First-principles data

Si2GeSn (Pmm2), +1.5% biaxial strain in the (001) plane / PET-OMAD-S (machine-learned potential) / strain-induced change in total energy 3.248 meV/atom / avg. in-plane stress (+ = tension) 1.459 GPa
GaB3N2P2, 2D sheet, in-plane uniaxial ε = -2%, ⊥ shortest lattice translation / PET-OMat-S (machine-learned potential) / strain-induced change in total energy 5.110 meV/atom / uniaxial membrane stress (negative in compression) -4.069 N/m
Ru3Ni3Ge2Si2 (Cm, monoclinic), -1% biaxial strain parallel to (010) / SevenNet-l3i5 (machine-learned potential) / strain-induced change in total energy 1.101 meV/atom / avg. in-plane stress (+ = tension) -1.251 GPa
carbon disulfide (CS2) (P42/mnm, tetragonal), +1.5% biaxial strain parallel to (001) / PET-OMAD-S+D3(BJ) (machine-learned potential) (remark: doubtful: it relaxed to a cell whose proportions differ from the given one's by over 8%) / strain-induced change in total energy 0.663 meV/atom / avg. in-plane stress (+ = tension) 0.168 GPa
Ag2HgSnSTe3 (Cm), -1.6% biaxial strain in the (010) plane / OFR2 / strain-induced change in total energy 3.236 meV/atom / avg. in-plane stress (+ = tension) -0.984 GPa
ZnAl2O4 spinel (Fd-3m), -1% uniaxial strain along [110] / rigid-ion Morse (force field) / strain-induced change in total energy 0.720 meV/atom / uniaxial stress σ (positive in tension) -2.511 GPa
HfZr2Rh3 (Immm, orthorhombic), (001) in-plane biaxial strain of -1.5%, no out-of-plane cell relaxation / SevenNet-0 (machine-learned potential) / strain-induced change in total energy 9.664 meV/atom / avg. in-plane stress (+ = tension) -5.777 GPa
BeCd3S4 (I-42m), +2% uniaxial strain along [110] / PET-OMAD-S (machine-learned potential) / strain-induced change in total energy 1.818 meV/atom / uniaxial stress σ (positive in tension) 1.357 GPa
YIn5AlN7 (R3m, rhombohedral), +2% biaxial strain parallel to (0001) / DFT-r2SCAN / strain-induced change in total energy 12.09 meV/atom / avg. in-plane stress (+ = tension) 7.859 GPa
Co3CuAl3 (R3m), +3% uniaxial strain along [0001] / DFT-r2SCAN (remark: doubtful) / strain-induced change in total energy 7.422 meV/atom / uniaxial stress σ (positive in tension) 6.323 GPa
Ca5Ir3S12 (P-62m), +0.8% uniaxial strain along [1-100] / MACE-MPA-0 (machine-learned potential) / strain-induced change in total energy 0.178 meV/atom / uniaxial stress σ (positive in tension) 0.346 GPa
indium bismuthide (InBi) (P4/nmm, tetragonal), +2.4% biaxial strain parallel to (110) / DFT (LDA) (remark: doubtful) / strain-induced change in total energy 7.052 meV/atom